| compound | case | method | remark | core-level C 1s binding-energy shift (relative to C bonded to H, N and C in gaseous pyrrole) [eV] | initial-state part of the C 1s shift (relative to C bonded to H, N and C in gaseous pyrrole) [eV] | final-state (screening) part of the C 1s shift (relative to C bonded to H, N and C in gaseous pyrrole) [eV] |
|---|---|---|---|---|---|---|
| dried a-SiO2 with strained, exposed Si atoms and 1.4 free OH groups per nm² | C atom (bonded to H, N and C, and to Si of the surface) of intact adsorbed pyrrole, adsorbed at an areal density of 0.69/nm² | r2SCAN ΔSCF on r2SCAN+rVV10 geometries | not checked against measurements; one small patch, and a learned potential made the glass; the surface is metastable, as it has a lower form | 1.33 | 2.02 | -0.69 |